When cubic Ba2ScAsO6 (Fm-3m) is calculated with HSE06, the computed bandgap is 4.6 eV.
When orthorhombic Ca-Ni-Ga compound Ca3Ni2Ga3 (Cmcm) is calculated with r²SCAN, the calcium 3d density of states at the Fermi energy per eV per calcium atom is 0.29, the nickel 3d density of states at the Fermi energy per eV per nickel atom is 0.42, the gallium 4s density of states at the Fermi energy per eV per gallium atom is 0.035 and the gallium 4p density of states at the Fermi energy per eV per gallium atom is 0.54.
We ran r2SCAN+U on MgMn2(BO3)2 (R-3) and found that its distance to the convex hull is 8 meV per atom and its density is 3.88 g/cm3.
When orthorhombic Rb4OF2 (Pbam) is calculated with r2SCAN+rVV10, the electron occupation of the 4p subshell per rubidium atom is 6.0, the DOS-weighted average of E − E_VBM over occupied Rb 4p states is -10.99 eV, the electron occupation of the 2p subshell per oxygen atom is 5.4, the DOS-weighted average of E − E_VBM over occupied O 2p states is -0.20 eV, the electron occupation of the 2p subshell per fluorine atom is 5.8 and the DOS-weighted average of E − E_VBM over occupied F 2p states is -4.11 eV.
When cubic Ta-V-Mo compound Ta2VMo (Fm-3m) is calculated with r²SCAN, the ε2^inter(0.5 eV) is 71, the ε2^inter(0.75 eV) is 47, the ε2^inter(1 eV) is 58, the ε2^inter(1.25 eV) is 40, the ε2^inter(1.5 eV) is 23 and the ε2^inter(2 eV) is 17.
We ran r²SCAN on monoclinic protactinium tantalum oxide (PaTaO5) (C2/c) and found that its distance to the convex hull is 0.0 meV per atom, its cohesion energy is 7.57 eV per atom, its density is 8.23 g/cm3 and its energy of formation including the spin-orbit interaction is -3.502 eV per atom.
We ran r2SCAN+rVV10 on orthorhombic C9H7FN2O (P212121) and found that its ΔEf is -0.2 eV per atom.
When monoclinic rubidium tetrachloroaurate(III) (C2/c) is calculated with r2SCAN+rVV10, the dE_g/dP is -86.1 meV/GPa, the computed band-gap deformation potential dE_g/d ln V is 1.32 eV, the computed volume deformation potential of the minimum direct band gap is 1.22 eV and the inverse volume compressibility is 15.3 GPa.
We ran r²SCAN on W5Mn (Cmmm) and found that its magnetic ordering (Curie) temperature is 510 K, its mean-field estimate of the ordering temperature is 642 K, its asymptotic Curie temperature is 642 K and its bandwidth of the spin-wave dispersion is 292 meV.
When monoclinic sodium silver chloride (NaAgCl5) (C2/c) is calculated with r2SCAN+rVV10, the solar-weighted absorptance of an optically thick sample is 78 %, the visible light transmittance of a 10 nm film is 78 %, the width of the photon-energy range with hyperbolic dispersion is 0.95 eV and the average interband contribution to Im(ε) in the 800–2500 nm range is 0.50.
When monoclinic La4B6O15 (C2/c) is calculated with HSE06, the computed direct gap Eg^dir is 6.72 eV and the computed band-gap energy (incl. SOC) is 6.53 eV.
We ran r²SCAN on La2Au5Zn3 (Ibam) and found that its electron occupation of the 3d subshell per zinc atom is 10 and its EF-referenced center of mass of the occupied Zn 3d partial DOS is -7.56 eV.